crystal & space group & case & theory & remark & work function [eV] \\
\hline
Ba2Zn2Al & C2/m & (010) surface, 4.9 Å film & r2SCAN+SOC & - & 2.17 \\
RuCuAl3 & I4mm & (110) surface, 6.6 Å film & DFT-LDA & - & 4.62 \\
NbW$_{6}$Mo$_{5}$ & Immm, no. 71 & (001) slab, t$_{film}$ = 20.1 Å & BEEF-vdW & - & 4.82 \\
Hf$_{3}$ZrN$_{3}$ & R3m, no. 160 & (11$\bar{2}$0) slab, t$_{film}$ = 8.0 Å & GGA-PBEsol & - & 3.47 \\
V2WCr3 & Cmmm & (100) surface, 6.2 Å film & r²SCAN & - & 4.90 \\
Co3Ga & I4/mmm & (100) surface, 7.2 Å film & MGGAC & - & 4.44 \\
MgY6Ru5 & Immm & (001) surface, 14.4 Å film & r2SCAN+SOC & - & 3.51 \\
Co$_{2}$NiCu & R3m, no. 160 & (11$\bar{2}$0) slab, t$_{film}$ = 4.9 Å & GGA-PBEsol & - & 4.54 \\
Ti$_{3}$Cu & P4/mmm, no. 123 & (110) slab, t$_{film}$ = 8.1 Å & HSE & - & 4.09 \\
Sc$_{3}$MoN$_{4}$ & P2/c, no. 13 & (110) slab, t$_{film}$ = 7.9 Å & GGA-PBEsol & - & 2.61 \\
Mn$_{2}$Ga$_{2}$Sn & P$\bar{3}$m1, no. 164 & (10$\bar{1}$0) slab, t$_{film}$ = 11.3 Å & r²SCAN & - & 4.15 \\
Sc$_{5}$RuAl$_{4}$ & P4/mmm, no. 123 & (110) slab, t$_{film}$ = 4.7 Å & GGA-PBEsol & - & 3.54 \\
Y$_{2}$CuAl$_{3}$ & P3m1, no. 156 & (11$\bar{2}$0) slab, t$_{film}$ = 8.9 Å & HISS & - & 3.95 \\
Ge$_{3}$Te$_{4}$ & C2/m, no. 12 & (110) slab, t$_{film}$ = 11.4 Å & HSE & - & 4.99 \\
Ti$_{2}$Mo & I4/mmm, no. 139 & (001) slab, t$_{film}$ = 18.9 Å & r²SCAN & - & 3.42 \\
L12 UAl$_{3}$ & - & (111) slab, t$_{film}$ = 4.9 Å & MS-PBEl & not the ground state & 3.54 \\
Ag$_{2}$In & Pnma, no. 62 & (010) slab, t$_{film}$ = 8.4 Å & r2SCAN+D4 & - & 4.21 \\
Hf$_{2}$TiSe$_{4}$Te$_{2}$ & Cm, no. 8 & sheet, 1-layer-thick film & r2SCAN+rVV10 & - & 5.09 \\
Au$_{8}$InSn$_{2}$ & C2/m, no. 12 & (001) slab, t$_{film}$ = 6.4 Å & HSE & - & 4.42 \\
CaLa$_{2}$Cu$_{2}$O$_{6}$ & I4/mmm, no. 139 & (101) slab, t$_{film}$ = 11.1 Å & GGA-PBEsol & - & 4.27 \\
Zr$_{3}$TaSe$_{8}$ & - & sheet & r2SCAN+D3(BJ) & - & 5.08 \\
PtTe & P4$_{2}$/mmc, no. 131 & (101) slab, t$_{film}$ = 6.8 Å & mBEEF & - & 5.37 \\
V$_{5}$Ni & Cmmm, no. 65 & (010) slab, t$_{film}$ = 6.0 Å & r²SCAN & - & 4.76 \\
Ni3AuSn6 & R-3m & (11-20) surface, 8.5 Å film & r²SCAN & - & 4.57 \\
CoMnS3 & P21/m & (010) surface, 9.8 Å film & GGA-PBEsol & doubtful & 5.28 \\
anti-post-perovskite V$_{3}$PN & - & (110) slab, t$_{film}$ = 8.8 Å & HISS & - & 3.78 \\
CaPdAuGa$_{2}$ & - & (100) film, slab thickness of about 8 Å, indexed in the ordered cell, Au atoms nearest the surface replaced with Ag & GGA-PBEsol & - & 3.90 \\
Sc$_{2}$Co$_{2}$Zn & Immm, no. 71 & (100) slab, t$_{film}$ = 5.9 Å & r2SCAN+rVV10 & - & 4.07 \\
ordered Ta$_{0.5}$Nb$_{0.5}$Mo & Cmm2, no. 35 & (010) slab, t$_{film}$ = 9.2 Å & GGA-PBEsol & - & 4.66 \\
ordered MoS$_{0.5}$Te$_{1.5}$ & - & arsenic-on-tellurium substitution (site 2 of 3) in a sheet, on 1 of 18 sublattice sites & SOGGA & doubtful & 5.16 \\
WRh & P4/mmm & (101) surface, 6.7 Å film & r²SCAN & - & 5.15 \\
AuAl & I4/mcm & (100) surface, 13.1 Å film & PBEsol+D3(BJ) & - & 4.11 \\